Relaxed structures from a DFT study of interstitial Be at the threading mixed (a+c) dislocation in AlN (P63mc)

They can include metastable forms and reference structures, such as a clean host or a free molecule. Learned potentials proposed many of the starting structures, and made any amorphous part.

The defect in the dipole's cell (Al336BeN336, charge -1, net moment 1 μB), relaxed in r2SCAN:
673
Lattice="18.421 -18.8895 1.8583 18.7425 18.8895 -2.6399 0 0 9.9566" pbc="T T T"
N 13.52 11.808 -1.678
N 22.898 11.658 -1.532
Al 27.489 7.233 -1.421
N 19.835 11.7 -1.397
N 16.699 11.762 -1.419
Al 25.939 9.855 -1.269
N 21.572 14.377 -1.252
N 15.303 14.565 -1.252
N 18.493 14.423 -1.194
Al 26.072 4.579 -1.066
Al 24.438 7.208 -1.086
Al 13.492 9.951 -1.141
Al 15.111 7.209 -0.991
Al 22.878 9.872 -0.992
Al 24.465 12.522 -1.008
Al 23.037 4.522 -0.856
Al 18.26 7.218 -0.877
Al 21.37 7.203 -0.909
Al 16.652 9.931 -0.917
Al 19.79 9.897 -0.873
Al 15.131 12.704 -0.872
N 20.404 17.102 -0.935
N 17.326 17.174 -0.895
Al 27.888 2.017 -0.811
Al 16.834 4.519 -0.797
Al 19.958 4.521 -0.775
Al 21.412 12.571 -0.798
Al 31.418 1.185 -0.652
Al 24.839 1.857 -0.712
Al 18.307 12.607 -0.749
Al 34.485 0.975 -0.594
Al 18.676 1.823 -0.588
Al 21.762 1.822 -0.623
Al 26.592 -0.769 -0.457
Al 20.092 15.289 -0.535
Al 17 15.353 -0.526
N 31.823 4.635 -0.352
Al 18.922 18.018 -0.221
Al 9.441 0.454 -0.061
Al 33.385 3.69 -0.105
N 7.094 4.412 -0.006
Al 6.553 0.78 0.071
Al 3.495 0.869 0.088
Al 13.176 -3.68 0.235
N 29.001 4.608 0.32
N 8.833 7.096 0.304
Al 5.426 3.538 0.401
Al 30.283 -6.173 0.507
N 10.375 4.268 0.486
N 27.44 7.244 0.455
N 10.407 9.916 0.456
N 8.72 -4.665 0.639
Al 8.619 3.433 0.611
N 25.901 9.881 0.614
Al 11.766 -6.372 0.708
Al 7.191 6.207 0.704
N 11.966 7.114 0.659
N 7.173 -7.274 0.797
Al 30.559 3.776 0.759
N 26.053 4.559 0.816
N 24.417 7.211 0.801
N 13.538 9.929 0.777
Al 29.022 6.377 0.864
N 15.13 7.188 0.922
N 22.855 9.888 0.9
N 24.419 12.561 0.879
Al 10.256 -9.02 0.974
Al 10.274 -3.875 1.003
N 32.694 -1.517 1.019
N 13.677 4.412 0.967
N 23.041 4.511 1.037
Al 10.362 6.124 1.046
N 18.271 7.208 1.027
N 21.367 7.201 0.986
Al 27.475 8.998 1.034
N 16.671 9.922 0.99
N 19.786 9.902 1.026
N 15.186 12.697 1.047
N 27.915 1.939 1.07
N 16.854 4.496 1.11
N 19.972 4.507 1.125
N 21.386 12.596 1.098
Al 8.745 -6.415 1.207
N 5.828 -4.575 1.182
Be 29.927 -3.749 1.236
N 31.379 1.447 1.227
N 24.852 1.833 1.191
Al 11.94 8.973 1.199
N 18.308 12.62 1.155
N 29.562 -0.556 1.291
N 34.491 1.07 1.312
N 12.5 1.614 1.333
N 15.602 1.766 1.312
N 18.695 1.803 1.314
N 21.779 1.805 1.278
Al 25.989 6.341 1.298
N 26.607 -0.794 1.433
Al 27.622 3.726 1.363
Al 13.557 6.258 1.424
Al 24.415 8.982 1.373
Al 13.557 11.747 1.391
N 20.076 15.325 1.364
N 17.052 15.375 1.379
Al 32.398 -3.268 1.509
N 7.799 -1.968 1.511
N 20.505 -0.904 1.511
N 23.573 -0.894 1.475
Al 12.158 3.442 1.544
Al 22.932 6.305 1.539
Al 15.087 9.013 1.479
N 28.373 -3.359 1.598
N 4.736 -1.835 1.628
N 11.321 -1.328 1.638
N 14.348 -0.991 1.634
N 17.428 -0.915 1.56
Al 24.615 3.636 1.622
Al 16.718 6.313 1.604
Al 19.843 6.311 1.637
Al 18.229 9.01 1.601
Al 21.339 8.987 1.565
Al 22.921 11.648 1.556
Al 16.714 11.718 1.639
N 22.319 -14.39 1.723
N 19.199 -14.342 1.741
Al 7.388 -3.749 1.74
N 19.223 -3.612 1.738
N 22.304 -3.616 1.702
N 25.399 -3.586 1.736
Al 34.303 -0.75 1.7
Al 15.32 3.585 1.718
Al 21.549 3.612 1.74
Al 19.845 11.68 1.682
N 18.901 18.061 1.676
Al 31.316 -0.493 1.798
N 9.414 0.485 1.801
Al 18.451 3.615 1.772
N 33.364 3.806 1.773
Al 21.579 14.353 1.834
N 16.137 -14.279 1.889
N 20.924 -11.691 1.873
N 24.074 -11.74 1.93
N 22.54 -9.026 1.922
N 20.926 -6.32 1.857
N 24.048 -6.325 1.879
N 16.164 -3.631 1.857
Al 23.365 0.922 1.908
Al 26.451 1.016 1.855
Al 29.518 1.299 1.877
Al 18.531 14.391 1.89
Al 15.502 14.46 1.893
Al 18.837 -17.979 1.985
N 17.824 -11.65 1.97
N 19.421 -8.996 1.951
N 25.69 -9.032 2.04
N 17.834 -6.309 1.951
N 27.215 -6.249 2.041
Al 4.405 -3.644 2.004
N 6.563 0.819 1.96
Al 14.125 0.838 2.01
N 3.516 0.898 1.986
Al 17.193 0.901 1.985
Al 20.276 0.909 1.958
N 16.334 -8.982 2.124
N 13.15 -3.755 2.101
Al 25.166 -1.754 2.137
Al 28.227 -1.597 2.071
Al 33.001 2.026 2.086
Al 20.396 17.076 2.146
Al 20.723 -15.297 2.231
N 14.755 -11.618 2.238
N 14.774 -6.34 2.18
Al 19.006 -1.8 2.194
Al 22.083 -1.798 2.154
Al 11.174 0.525 2.184
Al 17.34 17.137 2.19
Al 17.648 -15.261 2.311
Al 15.942 -1.822 2.278
Al 9.491 -1.49 2.344
Al 6.35 -1.017 2.296
N 5.451 3.572 2.308
Al 22.466 -12.619 2.428
N 13.262 -8.972 2.44
Al 17.729 -4.507 2.443
Al 20.791 -4.509 2.356
Al 23.893 -4.5 2.359
Al 27.069 -4.381 2.438
Al 12.899 -1.966 2.397
Al 3.253 -0.922 2.365
Al 19.362 -12.584 2.455
Al 20.974 -9.906 2.505
Al 24.099 -9.931 2.545
Al 19.395 -7.203 2.512
Al 22.496 -7.215 2.472
N 30.455 -6.154 2.493
N 8.636 3.438 2.502
N 30.416 3.772 2.538
Al 16.304 -12.546 2.639
N 11.718 -11.599 2.649
Al 17.891 -9.885 2.613
Al 25.645 -7.189 2.559
N 11.714 -6.339 2.586
Al 14.714 -4.552 2.65
N 7.218 6.222 2.613
Al 27.243 -9.946 2.744
Al 16.338 -7.206 2.685
Al 8.194 1.594 2.662
Al 5.112 1.743 2.674
Al 2.028 1.804 2.687
N 28.945 6.392 2.739
N 10.148 -3.655 2.773
Al 31.96 4.663 2.807
Al 14.83 -9.864 2.87
N 10.205 -8.995 2.853
Al 28.818 -7.105 2.853
N 27.421 8.99 2.917
Al 13.275 -12.517 3.006
Al 13.294 -7.211 3.006
N 10.417 6.122 2.968
N 8.691 -6.36 3.084
Al 11.705 -4.553 3.104
Al 7.095 4.374 3.056
N 11.978 8.954 3.116
N 27.515 3.651 3.228
N 25.931 6.312 3.186
Al 11.786 -9.863 3.258
Al 30.945 -4.357 3.257
N 13.586 6.241 3.335
N 24.374 8.968 3.261
N 13.578 11.765 3.306
Al 10.265 -7.251 3.45
N 32.546 -3.32 3.367
N 12.141 3.451 3.437
Al 29.049 4.651 3.414
N 22.89 6.282 3.434
Al 8.802 7.084 3.362
N 15.105 9.01 3.39
N 22.901 11.656 3.446
N 24.548 3.591 3.513
N 16.715 6.299 3.51
N 19.819 6.294 3.537
N 18.23 9.006 3.504
N 21.319 8.982 3.46
Al 10.376 9.899 3.511
N 16.733 11.725 3.548
N 7.293 -3.663 3.604
N 34.315 -0.714 3.583
N 31.367 -0.492 3.649
N 15.3 3.563 3.625
N 21.501 3.581 3.639
Al 10.415 4.295 3.569
Al 27.484 7.245 3.564
N 19.845 11.693 3.581
N 29.462 1.19 3.726
N 18.417 3.59 3.675
Al 11.947 7.123 3.719
Al 25.938 9.858 3.709
N 21.58 14.375 3.729
Al 8.843 -4.626 3.756
N 23.319 0.881 3.81
N 26.418 0.949 3.759
Al 13.507 9.928 3.85
N 18.515 14.412 3.794
N 15.419 14.454 3.776
N 18.856 -17.941 3.886
Al 7.226 -7.262 3.893
N 4.349 -3.598 3.894
N 14.099 0.803 3.906
N 17.158 0.868 3.884
N 20.234 0.876 3.859
Al 26.071 4.571 3.915
Al 24.438 7.207 3.893
N 25.151 -1.802 4.037
N 28.247 -1.753 3.961
N 33.012 2.068 3.967
Al 13.654 4.454 4.029
Al 15.115 7.199 3.991
Al 22.88 9.872 3.987
Al 24.466 12.523 3.971
N 20.412 17.097 4.048
N 20.743 -15.268 4.133
N 18.968 -1.833 4.092
N 22.053 -1.832 4.054
Al 32.73 -1.559 4.119
N 11.155 0.555 4.058
Al 23.039 4.518 4.125
Al 18.265 7.211 4.103
Al 21.372 7.2 4.07
Al 16.667 9.91 4.065
Al 19.794 9.892 4.106
Al 15.174 12.629 4.127
N 17.342 17.142 4.092
N 17.66 -15.217 4.205
N 15.902 -1.859 4.173
N 9.435 -1.382 4.246
N 6.298 -0.962 4.198
Al 27.914 1.998 4.202
Al 16.836 4.515 4.182
Al 19.96 4.518 4.204
Al 18.317 12.596 4.23
Al 21.416 12.569 4.181
N 22.479 -12.597 4.331
Al 5.851 -4.601 4.279
N 17.689 -4.532 4.335
N 20.769 -4.531 4.254
N 23.898 -4.527 4.262
N 12.881 -2.02 4.275
N 3.211 -0.876 4.265
Al 24.847 1.846 4.282
N 19.366 -12.56 4.351
N 20.97 -9.897 4.404
N 19.372 -7.209 4.408
N 22.487 -7.224 4.376
N 27.131 -4.449 4.379
Al 29.616 -0.591 4.403
Al 34.494 1.015 4.388
Al 31.301 1.358 4.422
Al 12.502 1.681 4.403
Al 15.589 1.796 4.387
Al 18.679 1.821 4.391
Al 21.768 1.819 4.357
Al 20.095 15.285 4.449
N 16.295 -12.506 4.525
N 17.873 -9.871 4.505
N 24.107 -9.93 4.452
N 25.648 -7.214 4.471
N 14.653 -4.583 4.533
Al 26.678 -0.826 4.514
Al 17.006 15.328 4.48
Al 17.365 -17.024 4.61
N 16.298 -7.21 4.573
Al 7.75 -2.045 4.611
Al 17.419 -0.891 4.637
Al 20.498 -0.887 4.588
Al 23.584 -0.879 4.555
N 8.146 1.658 4.552
N 1.996 1.846 4.585
N 5.077 1.79 4.573
N 27.269 -9.964 4.658
Al 4.713 -1.868 4.707
Al 11.294 -1.209 4.734
Al 14.338 -0.948 4.71
N 31.935 4.791 4.652
Al 19.235 -14.37 4.823
Al 22.338 -14.418 4.796
N 14.8 -9.845 4.753
N 28.838 -7.154 4.763
Al 19.222 -3.594 4.817
Al 22.312 -3.599 4.773
Al 25.448 -3.566 4.787
Al 18.92 18.01 4.755
N 13.247 -12.463 4.879
N 13.238 -7.228 4.889
Al 20.924 -6.305 4.934
Al 16.169 -3.604 4.942
Al 9.443 0.453 4.917
Al 33.392 3.724 4.891
Al 16.196 -14.306 4.985
Al 24.067 -11.751 4.998
Al 20.938 -11.701 4.951
Al 19.434 -8.991 5.032
Al 22.536 -9.02 4.996
Al 17.844 -6.293 5.034
Al 24.04 -6.309 4.953
N 11.62 -4.629 4.971
N 30.47 -4.323 5.046
Al 28.687 -3.461 5.043
Al 6.557 0.779 5.049
N 7.094 4.409 4.971
Al 17.862 -11.659 5.058
N 11.738 -9.863 5.137
Al 25.668 -9.031 5.105
Al 27.19 -6.258 5.103
Al 3.502 0.869 5.066
Al 16.367 -8.972 5.212
Al 13.178 -3.679 5.212
Al 14.817 -11.614 5.325
N 10.204 -7.272 5.328
Al 14.798 -6.317 5.273
N 28.942 4.726 5.261
N 8.83 7.086 5.279
Al 5.428 3.536 5.379
N 27.427 7.28 5.444
N 10.396 9.885 5.423
Al 13.309 -8.979 5.535
Al 30.372 -6.183 5.539
Al 30.537 3.876 5.478
N 10.376 4.265 5.464
N 8.722 -4.665 5.616
Al 8.62 3.43 5.589
N 11.964 7.108 5.637
N 25.891 9.895 5.594
Al 11.781 -11.616 5.748
Al 11.767 -6.37 5.684
Al 7.188 6.201 5.681
N 7.174 -7.273 5.774
N 26.048 4.567 5.794
N 24.411 7.217 5.779
N 13.521 9.928 5.764
Al 10.253 -9.016 5.948
N 13.678 4.411 5.946
Al 29.014 6.435 5.853
N 15.129 7.189 5.903
N 22.85 9.892 5.879
N 24.411 12.567 5.858
Al 10.274 -3.874 5.979
N 32.707 -1.603 5.993
N 23.044 4.509 6.017
Al 10.36 6.12 6.024
N 18.271 7.209 6.007
N 21.366 7.202 5.965
Al 27.467 9.024 6.017
N 16.668 9.922 5.973
N 19.782 9.905 6.005
N 15.154 12.648 6.03
Al 32.308 -3.418 6.128
N 28.005 1.972 6.088
N 16.854 4.496 6.089
N 19.974 4.507 6.104
N 18.289 12.617 6.132
N 21.376 12.598 6.078
Al 8.745 -6.414 6.184
N 5.831 -4.576 6.16
N 29.629 -0.869 6.209
N 24.882 1.825 6.177
Al 11.931 8.964 6.181
N 34.545 1.019 6.287
N 31.495 1.208 6.343
N 12.5 1.614 6.311
N 15.604 1.766 6.29
N 18.699 1.804 6.293
N 21.789 1.804 6.257
Al 27.639 3.769 6.327
Al 25.984 6.351 6.272
N 20.027 15.321 6.348
N 26.661 -0.844 6.406
Al 13.556 6.257 6.403
Al 24.41 8.987 6.351
Al 13.507 11.772 6.362
N 16.914 15.351 6.375
N 17.343 -16.98 6.506
N 7.801 -1.968 6.489
N 17.431 -0.913 6.537
N 20.51 -0.903 6.488
N 23.588 -0.898 6.453
Al 12.157 3.442 6.522
Al 22.932 6.305 6.518
Al 15.078 9.02 6.457
Al 21.335 8.989 6.543
Al 22.913 11.653 6.536
N 4.739 -1.836 6.607
N 11.322 -1.326 6.616
N 14.35 -0.99 6.612
Al 24.623 3.631 6.598
Al 16.716 6.315 6.583
Al 19.842 6.312 6.616
Al 18.225 9.013 6.581
Al 16.693 11.726 6.628
N 22.322 -14.391 6.7
N 19.207 -14.337 6.719
Al 7.389 -3.749 6.719
N 19.227 -3.609 6.714
N 22.311 -3.616 6.674
N 25.418 -3.598 6.685
Al 34.283 -0.804 6.663
Al 15.321 3.585 6.697
Al 18.452 3.615 6.75
Al 21.553 3.611 6.718
Al 19.832 11.687 6.66
N 18.863 18.051 6.653
N 20.927 -6.318 6.835
N 16.167 -3.628 6.835
Al 31.284 -0.592 6.789
N 9.415 0.485 6.779
Al 26.525 0.997 6.797
N 33.373 3.748 6.762
Al 21.551 14.357 6.812
Al 15.23 14.46 6.756
N 16.155 -14.264 6.871
N 20.926 -11.69 6.851
N 24.072 -11.746 6.907
N 17.832 -11.642 6.95
N 19.423 -8.992 6.929
N 22.538 -9.027 6.9
N 17.838 -6.303 6.929
N 24.047 -6.331 6.86
N 6.566 0.818 6.939
Al 20.282 0.909 6.935
Al 23.383 0.92 6.883
Al 18.451 14.392 6.862
Al 18.847 -17.971 6.962
N 25.679 -9.05 7.015
N 27.187 -6.321 7.007
Al 4.407 -3.644 6.984
N 28.577 -3.56 6.964
Al 14.126 0.838 6.988
N 3.522 0.896 6.965
Al 17.195 0.901 6.962
Al 29.781 1.814 6.967
Al 33.062 1.947 7.031
N 16.344 -8.966 7.101
N 13.151 -3.751 7.078
Al 22.089 -1.797 7.127
Al 25.182 -1.762 7.101
Al 28.27 -1.666 7.083
Al 20.369 17.075 7.12
Al 20.728 -15.297 7.209
N 14.778 -11.571 7.211
N 14.777 -6.332 7.157
Al 19.009 -1.799 7.171
Al 11.174 0.525 7.162
Al 17.284 17.123 7.157
Al 17.657 -15.252 7.292
Al 20.793 -4.507 7.331
Al 23.891 -4.5 7.326
Al 15.943 -1.82 7.255
Al 9.492 -1.493 7.323
Al 6.351 -1.017 7.275
Al 3.254 -0.924 7.345
N 5.451 3.571 7.287
N 30.365 3.673 7.336
Al 19.365 -12.582 7.434
Al 22.465 -12.622 7.407
N 13.267 -8.955 7.419
N 30.389 -6.21 7.432
Al 17.731 -4.503 7.42
Al 26.993 -4.479 7.397
Al 12.9 -1.964 7.375
Al 20.973 -9.906 7.484
Al 24.092 -9.941 7.524
Al 19.396 -7.201 7.491
Al 22.491 -7.217 7.451
Al 25.622 -7.22 7.546
N 8.636 3.437 7.48
Al 16.305 -12.532 7.613
N 11.721 -11.562 7.629
Al 17.893 -9.879 7.591
N 11.713 -6.331 7.563
Al 14.716 -4.546 7.627
Al 8.195 1.594 7.64
N 7.215 6.217 7.59
Al 27.234 -9.962 7.719
Al 16.342 -7.196 7.664
N 10.145 -3.649 7.75
Al 5.114 1.742 7.653
Al 2.034 1.8 7.665
Al 31.918 4.563 7.721
N 28.961 6.358 7.737
N 10.199 -8.978 7.829
Al 28.774 -7.155 7.817
Al 14.841 -9.837 7.851
Al 30.308 -4.35 7.948
N 10.415 6.12 7.947
N 27.424 8.986 7.9
Al 13.299 -12.43 8.009
Al 13.295 -7.198 7.984
N 32.108 -3.504 8.018
Al 7.095 4.372 8.035
N 8.687 -6.351 8.063
Al 11.704 -4.546 8.081
N 11.967 8.954 8.099
Al 11.784 -9.833 8.234
N 27.527 3.676 8.206
N 25.928 6.316 8.159
N 24.372 8.97 8.24
N 13.584 6.244 8.313
Al 8.798 7.078 8.342
Al 10.262 -7.238 8.429
N 12.141 3.451 8.415
Al 29.1 4.607 8.41
N 22.889 6.285 8.412
N 15.093 9.026 8.366
N 21.315 8.985 8.439
N 24.549 3.599 8.489
Al 10.415 4.294 8.548
N 16.711 6.304 8.488
N 19.815 6.298 8.516
N 18.219 9.019 8.484
Al 10.355 9.887 8.495
N 7.285 -3.659 8.585
N 34.218 -0.782 8.556
N 15.299 3.565 8.603
N 21.5 3.584 8.617
Al 8.838 -4.62 8.736
N 31.272 -0.603 8.676
N 26.411 0.964 8.7
N 18.415 3.592 8.653
Al 11.946 7.124 8.698
N 20.23 0.877 8.836
N 23.313 0.885 8.785
N 29.557 1.337 8.771
N 18.873 -17.95 8.863
Al 7.219 -7.252 8.874
N 4.331 -3.596 8.875
N 14.098 0.803 8.884
N 17.156 0.868 8.861
N 33.028 2.024 8.915
N 22.031 -1.831 9.028
N 25.11 -1.799 9.008
N 28.162 -1.639 8.957
N 11.154 0.556 9.037
Al 13.654 4.456 9.007
N 20.745 -15.271 9.113
N 18.958 -1.834 9.07
Al 32.617 -1.703 9.057
N 17.664 -15.229 9.189
N 20.742 -4.535 9.23
N 23.82 -4.533 9.231
N 15.897 -1.86 9.151
N 9.431 -1.38 9.224
N 6.29 -0.961 9.178
N 3.194 -0.877 9.244
N 19.362 -12.564 9.33
N 22.476 -12.6 9.309
Al 5.838 -4.595 9.259
N 17.678 -4.536 9.314
N 26.847 -4.517 9.274
N 12.878 -2.021 9.254
N 20.964 -9.902 9.383
N 24.099 -9.939 9.431
N 19.364 -7.214 9.387
N 22.471 -7.232 9.354
Al 29.546 -0.514 9.379
Al 12.501 1.681 9.381
Al 15.587 1.797 9.365
N 16.286 -12.521 9.502
N 17.867 -9.877 9.484
N 25.617 -7.239 9.458
N 14.649 -4.585 9.511
Al 23.553 -0.873 9.532
N 8.143 1.659 9.531
Al 17.382 -17.042 9.586
N 27.256 -9.979 9.636
N 16.292 -7.218 9.553
Al 7.744 -2.041 9.589
Al 17.413 -0.89 9.616
Al 20.485 -0.885 9.567
N 1.987 1.843 9.564
N 5.072 1.79 9.552
N 14.792 -9.866 9.738
N 28.775 -7.201 9.734
N 29.879 -4.443 9.729
Al 28.271 -3.424 9.682
Al 4.7 -1.866 9.685
Al 11.291 -1.209 9.712
Al 14.335 -0.949 9.689
Al 19.235 -14.375 9.802
Al 22.338 -14.42 9.775
Al 19.206 -3.595 9.796
Al 22.269 -3.598 9.755
Al 25.322 -3.567 9.784
N 13.234 -12.514 9.886
Al 20.935 -11.704 9.93
N 13.235 -7.233 9.868
Al 20.914 -6.308 9.912
Al 24.019 -6.312 9.928
N 11.617 -4.63 9.949
Al 16.163 -3.606 9.922
Al 16.19 -14.324 9.959
Al 24.065 -11.755 9.977
Al 17.854 -11.667 10.034
Al 19.429 -8.995 10.011
Al 22.53 -9.024 9.975
Al 17.838 -6.297 10.014
N 11.737 -9.873 10.116
Al 25.658 -9.041 10.086
Al 27.144 -6.256 10.081
Al 16.361 -8.983 10.193
Al 14.809 -11.643 10.314
N 10.204 -7.275 10.307
Al 14.795 -6.321 10.253
Al 13.307 -8.986 10.515
Al 11.783 -11.626 10.732
N 17.329 -17.001 11.485
